r²SCAN (VASP) run on AlP (aluminum phosphide) (F-43m, no. 216), Li interstitial at the (111) intrinsic stacking fault, q = +1, with respect to the lowest-energy bulk site on the polar fault's low-energy side (remark: not checked against measurements; uncertain by about 0.005 eV from the potential step across the fault) finished: relative defect energy ΔE at a site with 4 aluminum and 6 phosphorus neighbours, 10.7 Å from the fault mid-plane on the cation-face side = 0.421 eV, E_site (10.7 Å from the fault midplane toward the anion face, neighbors: 4 P) = 0.069 eV, relative energy of the site coordinated by 4 Al and 6 P atoms, 11.5 Å from the fault centre towards the anion-terminated face = 0.491 eV
HSE06 hybrid DFT run on Ge, In-vacancy complex (In_Ge–V_Ge), total magnetic moment 1 μB for q = -2 and 0 μB for q = -3 (remark: it has rearranged away from the named sites; depends on the cell's size; such energies were too low in their lab check) finished: vertical emission energy for radiative capture of an electron by the defect in charge state -2 = 0.18 eV, vertical excitation energy from the defect level to the CBM, initial charge state -3 = 0.22 eV, vertical emission energy for radiative hole capture at charge state -3 = 0.57 eV, vertical hole photoionization energy of the defect in charge state -2 = 0.61 eV
PBEsol on r²SCAN geometries run on Os (P6_3/mmc, no. 194), vacancy-mediated migration of vanadium, on the Os sublattice, in a pair with one Os vacancy (remark: not checked against measurements) finished: migration energy in the (001) plane = 3.14 eV, upper bound on the 3D migration barrier = 3.19 eV, energy of the highest solute–vacancy exchange transition state above the lowest-energy solute–vacancy pair = 1.69 eV, impurity–vacancy binding energy (positive if attractive) = -0.03 eV
r2SCAN meta-GGA run on amorphous Ga-Zn oxide (Ga:Zn = 1:5), Ga atom (bonded to 5 O; 2.62 Å from the defect) at interstitial H (charge -1; as H on metal; nearest metals Zn at 1.6 Å, Ga at 2.6 Å, Zn at 2.7 Å, Zn at 3.0 Å and Ga at 3.0 Å) (remark: not checked against measurements; a learned potential made the glass; usually not the lowest form at this charge; includes a lasting rearrangement of the glass; without the cell's charged background, about 0.2 eV higher per unit of positive charge; with the core hole its sign may differ) finished: Ga 1s binding energy shift in the initial-state approximation, relative to the Ga mean in the pristine film = -0.12 eV, initial-state contribution to the Ga 1s binding energy shift, referenced to the same atom with no defect present = -0.07 eV
r2SCAN meta-GGA run on Pd at a Σ = 13 (510)[001] symmetric tilt GB in face-centred cubic Cu, lowest-energy site, one solute atom per 0.98 nm² finished: r_min(Pd–Cu) measured from the solute = 2.63 Å, q_Bader of the Pd solute = -0.27 e, Voronoi volume of the Pd solute = 15.0 Å^3
TASK run on interstitial O near the interface of amorphous HfO2 on amorphous In2O3, 2.9 Å into the amorphous In2O3 from interface 2, bonded to 1 Hf + 2 In at charge +1, bonded to 4 In at charge -2 (remark: one site in one model; the defect moves or rebonds away from this site; not converged with the cell's size; its depth differs with its charge; the same calculation in HSE06 missed its lab check) finished: effective U for charge state -1 = -1.09 eV
rev-vdW-DF2 run on the reaction IrO(hfac)* → IrO* + hfac* on Ir(100), hfac: hexafluoroacetylacetonate (remark: the saddle is mainly another motion than the bond's breaking) finished: iridium-oxygen distance in the activated complex (bond being broken) = 2.13 Å, TS imaginary mode frequency with a frozen slab (absolute value) = 108 cm⁻¹, total net Bader charge of the adsorbed species in the TS geometry = -1.05 e, ZPE correction to the forward barrier = -0.01 eV
HSE06 on r²SCAN geometries run on a-GaZnO (Ga:Zn = 2:1), O atom (neighbours Ga at 1.90 Å (which has 4 O), Ga at 1.91 Å (5 O), Ga at 1.94 Å (3 O); 3.02 Å from the defect) at an O vacancy holding one H (charge 0; as H on metal; the missing O was bonded to 2 Ga and 2 Zn; nearest metals Zn at 1.9 Å, Ga at 2.0 Å, Zn at 2.4 Å, Ga at 2.4 Å and Zn at 3.4 Å) (remark: a learned potential made the glass; it may ionize in a larger cell; this form is never the stable one in HSE06) finished: spin-up minus spin-down s-electron count in the atomic PAW sphere = 0.012 electrons, α minus β p-electron population in the atom's PAW sphere = 0.040 electrons
RPBE run on a 2-atom Mg cluster on Mo(110), lowest form found, unreacted with the surface (remark: the same calculation in r2SCAN+rVV10 missed its lab check) finished: energy released per atom when isolated adatoms aggregate into the cluster (positive if exothermic) = 0.05 eV, ΔE for detaching one adatom to infinite separation on the surface = 0.09 eV, formation energy per metal atom (reference: bulk metal) = -0.41 eV, Eb/n relative to isolated gas-phase atoms (positive = bound) = 1.74 eV
one-shot HSE06 on r²SCAN+rVV10 orbitals and geometries run on slab model of the orthorhombic Pca21 HfO2 (101) surface (free-standing, 8 cation layers), polar c axis, coverage of 3 HCl per 36 Å² on each face (remark: this method missed its lab check; it may have no barrier to the lower form; sensitive to the arrangement of H; only metastable; the k-mesh can miss a band edge) finished: ionisation energy from the bulk band edge (polarisation's positive face) = 9.30 eV, bulk-referenced IP on the negative side of the polarization = 9.89 eV
r²SCAN+rVV10 run on a shorted capacitor of wurtzite Al0.67Sc0.33N (0001) between Ir-ended IrAl(001) electrodes, 8 cation planes thick, ordered alloy with zigzag chains of the rarer cation, CsCl-type IrAl strained to fit the film, abrupt single-domain model, polarized from bottom to top, with one N moved from the film's outermost layer into the electrode at the top interface, one per 83 Å², neutral cell, planes counted from the interface that the polarization points away from (remark: not checked against measurements; the electrode is strained by up to 5.7%) finished: DOS at the Fermi level in cation layer 7 = 0.012 per eV per cation, DOS at the Fermi level in cation layer 8 = 0.048 per eV per cation
ωB97M-V/SMD//B3LYP-D4 run on third transition state in the aqueous cleavage of the Si-O bond of Si(OH)2F-OH by F⁻ with NH4⁺, 3 further explicit waters, etchant at 1 mol/L, its parts already together, associative path; at this point: Si-O breaks and H transfer finished: Wiberg bond order (WBO) of the silicon–oxygen bond to the leaving group = 0.24, IAO charge on the central Si atom = 1.99 e, net atomic charge of the leaving O from IAO population analysis = -0.75 e
optB88-vdW//rev-vdW-DF2 run on CH3CH(ads) → CH3(ads) + CH(ads) on mixed-terminated (Co/Si) CoSi2(110) (remark: the same calculation in rev-vdW-DF2 missed its lab check) finished: forward barrier Ea,fwd, referenced to the adsorbed reactant = 1.98 eV
HSE06 on r²SCAN geometries run on amorphous In-Ga-Zn oxide (In:Ga:Zn = 1:2:1), Ga atom (bonded to 5 O; 3.65 Å from the defect) at an O vacancy (charge +2; the missing O was bonded to 2 Ga and 1 Zn; nearest metals Zn at 2.1 Å, Ga at 2.3 Å, Ga at 2.9 Å, Ga at 3.0 Å and Zn at 3.7 Å) (remark: such values missed their lab check; a learned potential made the glass) finished: C_Q(⁷¹Ga) = 13.4 MHz
DFT (PBEsol) run on a 4-atom Mg cluster on Rh(111), lowest flat-lying form finished: shortest Mg-Mg bond length in the cluster = 3.09 Å, shortest adsorbate–Rh(surface) distance = 2.50 Å, Q_Bader of the cluster = 4.39 e, μ_spin(cluster), Hirshfeld = 0.0 μB, metal–support adhesion energy of the whole cluster, with the free cluster held in its adsorbed shape (positive if bound) = 9.69 eV
RPBE + transition-state theory with a kT/h prefactor run on N(Si)2(Ga) dangling-bond defect near the interfaces of Si3N4 with the polar faces of Al0.25Ga0.75N, 1.4 Å into the amorphous Si3N4 from interface 1, the metal face, (0001), of Al0.25Ga0.75N against Si3N4, total charge 0, reaction: N-H + H′2 → N-H′ + HH′ (remark: one path at one site in one model; more than one step, with one saddle converged; not checked against measurements) finished: log10 kf (kf in s⁻¹, ZPE-corrected) at 125 °C = -5.9, log10 kf (kf in s⁻¹, ZPE-corrected) at 400 °C = 2.0, log10 of the backward rate constant in s⁻¹, including ZPE correction, at 125 °C = -5.9, log10 of the backward rate constant in s⁻¹, including ZPE correction, at 400 °C = 2.0
r2SCAN meta-GGA run on SiO2 (P4_12_12, no. 92), α-cristobalite type, shear plane (010), shear direction [100], other stresses relaxed to zero (remark: past the peak, where the crystal may have given way; past the first instability in r2SCAN) finished: strain energy at 56.9% shear strain = 420.3 meV atom⁻¹
DD-r²SCAN run on zinc-blende InP (F-43m), Os on In's site, in its lowest form at each charge finished: relaxation volume for q = +1, EF at the VBM = -14.7 Å^3, relaxation volume ΔV_rel of the +1 charge state, Fermi energy at the conduction band edge = -0.6 Å^3, dΔE_f/dε for (001) in-plane biaxial strain (positive in tension), q = +1, εF = 0 at the VBM = 59 meV/%, strain derivative of the defect formation energy under uniaxial tension along [110], charge state +1, Fermi level at the VBM = 29 meV/%
B3LYP-D4/C-PCM run on second intermediate in the aqueous cleavage of the Si-O bond of SiF3-OHf(OH)3 (a cluster model of a silicate of Hf) by F⁻, 3 further explicit waters, etchant at 1 mol/L, associative path; at this point: adduct finished: Si–O(leaving group) distance = 1.668 Å
HISS run on an O vacancy with added N near the interface of amorphous Al2O3 on amorphous InGa3Zn2O8, 1.2 Å into the amorphous Al2O3 from interface 1 (remark: one site in one model; a metastable level in HSE06; the same calculation in HSE06 missed its lab check) finished: +2/+1 CTL referenced to the VBM of amorphous InGa3Zn2O8 = 2.04 eV
r2SCAN meta-GGA run on initially bare Al(100), then modified (added F: 12.6 per nm²), recoil ejection of Al from the surface, kick along the outward normal to the Al atom, which has 6 Al-F and 2 Al-Al bonds to the surface and lies 1.16 Å below the highest atom, 1.27 nm² cell at 0 K finished: pre-kick mean Al-F bond length to the surface = 1.82 Å, mean length of its Al–Al bonds with the surface prior to the kick = 2.82 Å, initial Bader charge of the Al recoil atom = 2.56 e, mean Bader charge ⟨q_Al⟩ of its bonding partners before the recoil = 2.56 e, mean Bader charge ⟨q_F⟩ of its bonding partners before the recoil = -0.89 e
rev-vdW-DF2//r²SCAN+rVV10 run on clean (001) facet of monoclinic WO3, reaction HfCl4 → HfCl3* + Cl* (dissociative adsorption), 1.08 nm² supercell (remark: r2SCAN+rVV10 missed its lab check on barriers; the saddle may be that of another motion) finished: activation barrier, largest rise from a minimum to a saddle = 0.52 eV, ΔE‡ measured from the infinitely separated reactants = -0.70 eV, Ea,rev (largest minimum-to-saddle rise) = 0.10 eV, overall reaction barrier, maximum energy rise from any state to a subsequent state = 0.52 eV
optB86b-vdW on r²SCAN geometries run on TiSi (Pnma), Au on Si's site, rich limits set by the pure elements or spontaneous vacancies, ignoring other compounds (remark: not checked against measurements) finished: defect formation energy of dissolved Au, Ti-rich chemical potentials, bulk Au reference = -0.05 eV, defect formation energy of dissolved Au, Si-rich chemical potentials, bulk Au reference = 1.50 eV
LAK on r²SCAN geometries run on a-InGaO (In:Ga = 2:1), O atom (bonded to 1 In and 2 Ga; 2.56 Å from the defect) at an O vacancy holding two H (charge 0; as two H on metals; the missing O was bonded to 4 In; nearest metals In at 2.2 Å, In at 2.2 Å, In at 2.3 Å, In at 2.4 Å and Ga at 3.7 Å) (remark: such values missed their lab check; a learned potential made the glass) finished: ¹⁷O quadrupole coupling constant (C_Q) = 4.89 MHz